Pd₆Fe₂V (space group Fmmm) | PBEsol (remark: doubtful) | DOS within ~0.2 eV of EF 0.804 states/eV per atom | near-EF spin polarization -47.96 % | largest single-site spin moment (m_max) 2.852 μB
V7Rh (space group I4/mmm), (100) surface, 4.2 Å film | HSE06 | DOS within ~0.2 eV of EF 1.089 states/eV per atom
ZnAu₂PtSc₄ (space group R3̄m), nickel on the platinum site (NiPt), 1 in 4 | HSE06 (remark: doubtful: it includes the strain energy of another functional's geometry) | ΔE_sub 2.02 eV
SrCaN4 (space group C2), Ba substituting for Ca, 25% Ba | WC | DOS within ~0.4 eV of EF 0.464 states/eV per atom
Zn₃Fe₄, (001) surface slab, about 10 Å thick ({100} on the underlying cubic axes), with Ag for the outermost Zn | SCAN+rVV10 | magnetization M 1.52 μB/atom
SnGe₃S₂TeSe (space group Cm) | PET-OMat-S (machine-learned potential) | VRH shear modulus G 17.45 GPa | isotropic Young's modulus in the Voigt–Reuss–Hill (VRH) scheme 44.32 GPa | highest Gamma-point phonon wavenumber of the calculated cell 254.2 cm⁻¹ | SnGe₃S₂Se₂–SnGe₃S₂Te₂ mixing energy (R3m endmembers as reference) 2.953 meV/atom | polycrystalline Poisson's ratio ν (Hill average) 0.270 | longitudinal acoustic velocity (polycrystalline average) 3.309 km s⁻¹
Zr3CoGe2 (space group Pnma), (001) surface, 5.2 Å film | HSE06 (remark: doubtful: it includes the strain energy of another functional's geometry) | surface energy σ 1.82 J m-2
Hf₂Sc₅LuN₈ (space group Immm) | PET-OMat-S (machine-learned potential) | polycrystalline transverse sound velocity 4.574 km s⁻¹ | Debye characteristic temperature from elastic data 660.7 K
LiCs₂PO₄ (space group Cmc2₁), platinum on the lithium site (PtLi), 1 in 4 | HSE06 | calculated widest DOS gap near the Fermi level EF 2.588 eV | calculated occupied-unoccupied gap 2.260 eV | total spin moment per cell 1 μB | largest single-site spin moment (m_max) 0.608 μB
GaScN₂ (space group C2/m), (010) surface plane, 6.2 Å film | PBEsol (remark: doubtful: the cells may differ in a second way, such as a distortion that only some of them made, so their differences needn't come from the stated change) | ionization potential (IP) 4.14 eV
TlNi₂Se₂ (space group I4/mmm), (101) surface plane, 7.3 Å film | PBEsol | surface energy σ 0.47 J m-2
Co₅RuTa₂ (space group Cmmm), tungsten on the tantalum site (WTa), 1 in 8 | PBEsol | ΔE_sub 0.56 eV
BiSrO₂Br (space group P2₁/m), (010) surface plane, 4.2 Å film | HSE12 (remark: doubtful: it includes the strain energy of another functional's geometry) | surface energy σ 0.39 J m-2
Ti₃NbO₈ (space group Pmm2), neutral titanium-site vacancy (VTi) (site 3 of 3), 24-atom cell | HSEsol | DOS within ~0.4 eV of EF 0.111 states/eV per atom
Al₃Au₂RhZrHf₂ (space group Amm2), (010) surface plane, 17.4 Å film | vdW-DF3-opt1 | work function 3.94 eV
Mg2YSi2 (space group P4/mmm), neutral Si-on-Mg antisite (site 2 of 2), 30-atom cell, from the pure elements | LAK (remark: doubtful: it includes the strain energy of another functional's geometry) | defect formation enthalpy ΔHf 1.55 eV
IrWO5 (space group Amm2) | HSE06 | DOS within ~0.4 eV of EF 0.200 states/eV per atom
Ta2W3C5 (space group Amm2), neutral Ta vacancy, 30-atom cell | PBEsol | DOS within ~0.4 eV of EF 0.436 states/eV per atom
PtIn2 (space group Fm-3m), Re substituting for In, 1 in 16 | r2SCAN | DOS within ~0.4 eV of EF 0.462 states/eV per atom
YHBrI (space group P6̄m2) | rev-vdW-DF2 | calculated widest DOS gap near the Fermi level EF 2.894 eV | calculated occupied-unoccupied gap 2.894 eV
Mo3Al2C (space group P4132) | rev-vdW-DF2 (remark: doubtful: it includes the strain energy of another functional's geometry) | formation energy per atom -0.20 eV per atom
NaK₄At₅ (space group R3̄m), (112̄0) surface plane, 7.5 Å film | r2SCAN+rVV10 | surface energy σ 0.26 J m-2
TiWHf₂O₈ (space group C2), neutral oxygen-site vacancy (VO) (next to 1 Hf, 1 Ti and 1 W), 36-atom cell, from the pure elements | PBEsol (remark: doubtful) | defect formation enthalpy ΔHf 5.59 eV
Bi₂BaF₁₂ (space group P1̄), free-standing 2D crystal, 1 layer | PBEsol+D3(BJ) | calculated energy band gap 2.86 eV
Au₈Ni (space group I4/mmm), (001) surface plane, 4.0 Å film | PBEsol | surface energy σ 1.33 J m-2
BaSr3Zn2 (space group P4mm), K substituting for Sr (13-fold site), 1 in 12 | r2SCAN | unit-cell parameter a 4.007 angstrom | unit-cell edge length c 14.66 angstrom | ⟨d⟩ from the doped site to its 13 NNs 3.977 angstrom | volumetric strain based on volume per atom 0.787 %
LaAuZnAs2 (space group P3m1), (11-20) surface, 4.3 Å film | r2SCAN+SOC | calculated lowest direct band-gap energy E_dir 1.432 eV
Zr₄N₃ (space group I4/mmm), (100) surface plane, 4.5 Å film | LDA (remark: doubtful) | work function 2.51 eV
VW (space group Fd-3m), (110) surface, 8.7 Å film | HISS (remark: doubtful: it includes the strain energy of another functional's geometry) | surface energy σ 3.41 J m-2
HfPd2Cu (space group Pmmn), Nb substituting for Hf, 1 in 8 | r2SCAN | DOS within ~0.4 eV of EF 0.401 states/eV per atom
Ga₅InMg₆ (space group C2/m), neutral gallium-site vacancy (VGa) (site 3 of 3), 24-atom cell, from the pure elements | TM (remark: doubtful: it includes the strain energy of another functional's geometry) | defect formation enthalpy ΔHf 1.09 eV
VMnCoS₄ (space group Cm) | PBEsol | average distance from V to its 6 nearest neighbors 2.340 angstrom | average distance from Mn to its 6 nearest neighbors 2.303 angstrom